First-principles data

r²SCAN gives triclinic SnAu3Cu2 [P1, triclinic] a mean distance from Cu to its 12 nearest neighbours of 2.876 Å.
OFR2 gives W substituting for Hf (14-fold site) in Hf3Ru4Al [R-3m] (1 in 12) (remark: doubtful: it includes the strain energy of another functional's geometry) a substitution energy of 1.27 eV.
PBEsol predicts that the (100) surface of Ni4Cu3 [I4/mmm] (6.2 Å film) has a work function of 4.67 eV.
r²SCAN gives the Cu_Cd defect in monoclinic Zn3CdS2Se2 [Cm, monoclinic] (1 in 4) a substitution energy of 1.58 eV.
PBEsol gives MgNiH3 [Pm-3m] a computed band gap of 0.00 eV.
HSE06 gives AgVF6 [C2/m] (remark: doubtful) a mean electron effective mass of 3.61 electron masses.
r2SCAN+D3(BJ) predicts that Ge substituting for Ta (13-fold site) in Ta2Se [P4/nmm] (1 in 16) has a lattice constant a of 3.379 Å, a lattice constant c of 9.917 Å, a mean distance from the doped site to its 13 nearest neighbours of 2.997 Å and a change in volume per atom of 0.943 %.
rVV10 gives Hf4SSe6Te [P3m1] a density of states within about 0.4 eV of the Fermi level of 0.171 states/eV per atom.